RaCl2 (Pnma): theory against experiment

Density: calculated: r2SCAN+rVV10 5.29 g/cm³ | experiment: 4.91 g/cm³; 4.9 g/cm³ (orthorhombic, 298 K)